First-principles data

compound  space group  system  functional  remark  substitution energy E_sub [eV]
Ga3Al2PAs4  P1, No. 1  point defect Ge_As (site 4 of 4), 1 in 12  MACE-MPA-0 (machine-learned potential)  -  0.97
Hf5Ge3  P63/mcm  Nb substituting for Hf (8-fold site), 1 in 20  PET-OMat-S (machine-learned potential)  -  0.04
Sc4RhPdGa2  R-3m, No. 166  point defect Nb_Sc (next to 4 Ga, 3 Pd and 1 Rh), 1 in 16  PET-OMAD-S (machine-learned potential)  -  1.46
Sc5Ge3  P6_3/mcm, No. 193  point defect Au_Sc (8-fold site), 1 in 20  hybrid DFT (HSE06)  -  1.54
A15 V3Sn  -  point defect In_V, 1 in 24  hybrid DFT (HSE06)  doubtful: the cell isn't fully relaxed  0.85
AsP3  -  point defect Pb_As in a sheet, 1 in 12  DFT (PBEsol)  doubtful  1.05
Mg8LaZn4  C2/m  Al substituting for Mg (12-fold site), 1 in 16  hybrid DFT (HSE06)  doubtful: it includes the strain energy of another functional's geometry  -0.13
Ta2Mo2Se5Te3  P3m1, No. 156  point defect I_Te (site 1 of 3), 1 in 9  r2SCAN+rVV10  -  -0.36
Rb2CrH5  P4/mmm, No. 123  point defect Cd_Cr, 1 in 4  DFT (r2SCAN)  not the ground state  1.83
Ti2CuAl3  P3m1, No. 156  point defect Au_Cu, 1 in 4  DFT (LDA)  doubtful: it includes the strain energy of another functional's geometry  -0.87
Pt2Ni3CuAl6  Cm, No. 8  point defect Co_Pt (next to 8 Al, 1 Cu, 4 Ni and 1 Pt), 1 in 6  PET-OMat-S (machine-learned potential)  -  0.82
CdZn3Te4  P-4m2, No. 115  point defect Bi_Te (next to 2 Cd and 2 Zn), 1 in 16  hybrid DFT (HSE06)  doubtful  2.14
TiAuIn2  P4/mmm  Al substituting for In, 1 in 16  hybrid DFT (HSE06)  -  -0.36
Ru4FeAl3  P4/mmm, No. 123  point defect Co_Fe, 1 in 4  hybrid DFT (HSE06)  doubtful: it includes the strain energy of another functional's geometry  0.99
LaMn2BSi2  P4/mmm, No. 123  point defect Sn_Si, 1 in 8  DFT (LDA)  doubtful: it includes the strain energy of another functional's geometry  1.12
Ga3AlAs4  P-4m2, No. 115  point defect Ge_As (next to 2 Al and 2 Ga), 1 in 16  PET-MAD-S 1.6+D3(BJ) (machine-learned potential)  -  1.59
antiperovskite Fe3ZnC  -  point defect Ga_Zn, 1 in 8  DFT (PBEsol)  -  -0.62
V6Cr5Al  C2/m, No. 12  point defect Ti_V (next to 1 Al, 7 Cr and 6 V), 1 in 12  MACE-MPA-0 (machine-learned potential)  -  0.19
MgC2  P42/mnm  Se substituting for Mg, 1 in 16  DFT (PBEsol)  -  4.44
hexagonal WC  P-6m2  Cd substituting for W, 1 in 18  vdW-DF-cx  doubtful: it includes the strain energy of another functional's geometry  6.13
A15 Nb3Sn  Pm-3n, No. 223  point defect Ti_Sn, 1 in 8  DFT (r2SCAN)  -  0.40
La2NiGa8  Cmmm, No. 65  point defect Zn_Ga (site 2 of 3), 1 in 24  hybrid DFT (HSE06)  doubtful: it includes the strain energy of another functional's geometry  0.29
NiCo2O4  I41/amd  Al substituting for Ni, 1 in 4  vdW-DF  doubtful: it includes the strain energy of another functional's geometry  -4.59
Ti3TaC2  P6_3/mmc, No. 194  point defect P_C, 1 in 16  SevenNet-0 (machine-learned potential)  -  0.52